{"formula": "monoclinic Ga5Al2P2As5", "sg": "Cm", "case": "neutral arsenic-site vacancy (V(As)) (site 4 of 5), 42-atom host supercell, chemical potentials taken from the elemental phases", "xc": "revPBE+D3(BJ)", "remark": "doubtful: it includes the strain energy of another functional's geometry", "formation enthalpy [eV]": 3.31}
{"formula": "trigonal Co2Al", "sg": "P-3m1", "case": "neutral aluminum-site vacancy (V(Al)), 36-atom simulation cell, Al-rich chemical potentials", "xc": "r2SCAN meta-GGA", "remark": "doubtful: it includes the strain energy of another functional's geometry", "formation enthalpy [eV]": 3.03}
{"formula": "rutile manganese difluoride", "sg": "P42/mnm", "case": "neutral manganese-site vacancy (V(Mn)), 24-atom simulation cell, Mn-rich chemical potentials", "xc": "DFT (PBE)", "formation enthalpy [eV]": 2.38}
{"formula": "In2Ga4SeS5", "case": "neutral sulfur-site vacancy (V(S)) (site 1 of 5) in a sheet, 36-atom host supercell, chemical potentials taken from the elemental phases", "xc": "PET-OMat-S (machine-learned potential)", "formation enthalpy [eV]": 2.86}
{"formula": "monoclinic Mg2ZnO3", "sg": "P21/m", "case": "neutral oxygen-site vacancy (V(O)) (next to 4 Mg and 2 Zn), 24-atom host supercell, chemical potentials taken from the elemental phases", "xc": "PBEsol+D3(BJ)", "remark": "doubtful: it includes the strain energy of another functional's geometry", "formation enthalpy [eV]": 6.13}
{"formula": "monoclinic ZrSnSe4", "sg": "C2/m", "case": "neutral tin on the zirconium site (Sn(Zr)), 36-atom host supercell, chemical potentials taken from the elemental phases", "xc": "DFT-LDA", "remark": "doubtful: it includes the strain energy of another functional's geometry", "formation enthalpy [eV]": 3.11}
{"formula": "1T-TiSe2", "sg": "P-3m1", "case": "neutral Se interstitial, 27-atom cell, Ti-rich", "xc": "DFT-LDA", "remark": "doubtful: it includes the strain energy of another functional's geometry", "formation enthalpy [eV]": 4.13}
{"formula": "WC-type niobium mononitride", "case": "neutral niobium-site vacancy (V(Nb)), 36-atom simulation cell, Nb-rich chemical potentials", "xc": "PET-OMAD-S (machine-learned potential)", "formation enthalpy [eV]": 2.87}
{"formula": "trigonal ordered Hf0.75Zr0.25S2", "sg": "P-3m1", "case": "neutral sulfur-site vacancy (V(S)) (site 2 of 4), 36-atom host supercell, chemical potentials taken from the elemental phases", "xc": "PBE+D3(BJ)", "formation enthalpy [eV]": 4.07}
{"formula": "monoclinic ordered GeS0.5Te0.5", "sg": "Cm", "case": "neutral tellurium-site vacancy (V(Te)), 36-atom supercell under -2% (100) biaxial strain ({0001} of the parent hexagonal lattice), pure-element chemical potentials", "xc": "DFT (PBEsol)", "formation enthalpy [eV]": 2.12}
{"formula": "monoclinic ordered In0.5GaAl0.5O3", "sg": "Cm", "case": "neutral lithium in an interstitial position (Li(i)), 30-atom host supercell, chemical potentials taken from the elemental phases", "xc": "DFT (PBE)", "formation enthalpy [eV]": -0.26}
{"formula": "Ga3AlAsSb3", "sg": "R3m", "case": "neutral Sb-on-As antisite, 32-atom cell, from the pure elements", "xc": "PBEsol+D3(BJ)", "remark": "doubtful: it includes the strain energy of another functional's geometry", "formation enthalpy [eV]": 0.30}
{"formula": "NaCl-type cadmium(II) sulfide", "case": "neutral lithium in an interstitial position (Li(i)), 32-atom simulation cell, Cd-rich chemical potentials", "xc": "DFT (PBEsol)", "remark": "doubtful", "formation enthalpy [eV]": -0.67}
{"formula": "monoclinic ordered PbZr0.5Ti0.5O3", "sg": "Pm", "case": "neutral oxygen-site vacancy (V(O)) (next to 2 Ti), 30-atom host supercell, chemical potentials taken from the elemental phases", "xc": "LAK", "remark": "doubtful: it includes the strain energy of another functional's geometry", "formation enthalpy [eV]": 5.23}
{"formula": "orthorhombic ordered Mo0.25W0.75S2", "sg": "Imm2", "case": "neutral sulfur-site vacancy (V(S)) (site 3 of 4), 24-atom host supercell, chemical potentials taken from the elemental phases", "xc": "DFT-LDA", "remark": "doubtful: it includes the strain energy of another functional's geometry", "formation enthalpy [eV]": 3.88}
{"formula": "rutile-type silicon dioxide", "case": "neutral silicon-site vacancy (V(Si)), 24-atom simulation cell, Si-rich chemical potentials", "xc": "DFT (PBEsol)", "formation enthalpy [eV]": 14.16}
{"formula": "orthorhombic TaNbO5", "sg": "Pmm2", "case": "neutral oxygen interstitial (O(i)), 28-atom host supercell, chemical potentials taken from the elemental phases", "xc": "DFT (PBE)", "formation enthalpy [eV]": 3.25}
{"formula": "rhombohedral Cd7S5Te2", "sg": "R3m", "case": "neutral cadmium-site vacancy (V(Cd)) (site 2 of 7), 42-atom host supercell, chemical potentials taken from the elemental phases", "xc": "PBE+D3(BJ)", "remark": "doubtful: it includes the strain energy of another functional's geometry", "formation enthalpy [eV]": 2.42}
{"formula": "triclinic BiSb3S2Te4", "sg": "P1", "case": "neutral tellurium on the antimony site (Te(Sb)) (site 2 of 3), 30-atom host supercell, chemical potentials taken from the elemental phases", "xc": "WC", "remark": "doubtful: it includes the strain energy of another functional's geometry", "formation enthalpy [eV]": 0.83}
{"formula": "hexagonal Si5C", "sg": "P-6m2", "case": "neutral silicon-site vacancy (V(Si)) (site 1 of 5), 36-atom simulation cell, Si-rich chemical potentials", "xc": "DFT (PBEsol)", "formation enthalpy [eV]": 1.58}
{"formula": "NaKCl2", "sg": "P4/mmm", "case": "neutral Cl vacancy (next to 4 K and 2 Na), 32-atom cell, from the pure elements", "xc": "r2SCAN meta-GGA", "formation enthalpy [eV]": 4.76}
{"formula": "In2Ga3AlN6", "sg": "P3m1", "case": "neutral Al-on-In antisite (site 1 of 2), 36-atom cell, from the pure elements", "xc": "LAK", "remark": "doubtful: it includes the strain energy of another functional's geometry", "formation enthalpy [eV]": -3.35}
{"formula": "tetragonal LuTiSi", "sg": "P4/nmm", "case": "neutral titanium-site vacancy (V(Ti)), 24-atom host supercell, chemical potentials taken from the elemental phases", "xc": "r2SCAN+D3(BJ)", "remark": "doubtful: it includes the strain energy of another functional's geometry", "formation enthalpy [eV]": 2.86}
{"formula": "ZnCdIn4O8", "sg": "F-43m", "case": "neutral Zn interstitial, 28-atom cell, from the pure elements", "xc": "PBEsol+D3(BJ)", "remark": "doubtful: it includes the strain energy of another functional's geometry", "formation enthalpy [eV]": 2.11}
{"formula": "orthorhombic ordered Ge0.25Si0.75O2", "sg": "Cmmm", "case": "neutral silicon-site vacancy (V(Si)) (site 1 of 2), 24-atom host supercell, chemical potentials taken from the elemental phases", "xc": "DFT (PBEsol)", "formation enthalpy [eV]": 14.21}
{"formula": "tetragonal ordered Ge0.5Si2.5N4", "sg": "I-4", "case": "neutral silicon-site vacancy (V(Si)) (site 1 of 2), 28-atom host supercell, chemical potentials taken from the elemental phases", "xc": "DFT (PBE)", "formation enthalpy [eV]": 9.75}
{"formula": "trigonal ordered Hf0.8Zr0.2Se1.8Te0.2", "sg": "P3m1", "case": "neutral selenium-site vacancy (V(Se)) (site 5 of 9), 45-atom host supercell, chemical potentials taken from the elemental phases", "xc": "PBE+D3(BJ)", "formation enthalpy [eV]": 3.21}
{"formula": "rhombohedral magnesia (MgO)", "sg": "R-3m", "case": "neutral lithium in an interstitial position (Li(i)), (111) biaxial strain ε = -2.4%, 32-atom cell, Mg-rich limit", "xc": "SevenNet-l3i5 (machine-learned potential)", "formation enthalpy [eV]": 4.39}
{"formula": "monoclinic Ga2AlAs3", "sg": "P21", "case": "neutral aluminum-site vacancy (V(Al)), 24-atom host supercell, chemical potentials taken from the elemental phases", "xc": "PET-OMAD-S+D3(BJ) (machine-learned potential)", "formation enthalpy [eV]": 3.54}
{"formula": "MoSSe", "sg": "P3m1", "case": "neutral Se vacancy (site 4 of 4), 36-atom cell, from the pure elements", "xc": "PBE+D3(BJ)", "formation enthalpy [eV]": 2.84}
{"formula": "pyrite-type SiP2", "sg": "Pa-3", "case": "neutral Si vacancy, 24-atom cell, P-rich", "xc": "PET-OMAD-S (machine-learned potential)", "formation enthalpy [eV]": 2.80}
{"formula": "monoclinic ordered Sn0.25Si0.25Ge0.5SSe", "sg": "Pm", "case": "neutral sulfur-site vacancy (V(S)) (next to 1 Ge and 2 Si), 24-atom host supercell, chemical potentials taken from the elemental phases", "xc": "PET-OMAD-S (machine-learned potential)", "remark": "doubtful: it includes the strain energy of another functional's geometry", "formation enthalpy [eV]": 1.14}